With RPBE, we obtain for oxygen atom occupying an interstitial hole at the Σ3 (111)[1-10] symmetric tilt CSL boundary in CsCl-structure RhAl (solute coverage of one atom per 0.61 nm²) (remark: not checked against measurements) an E_seg at the most stable site, relative to a bulk RhAl interstitial site (negative = bound) of -1.01 eV.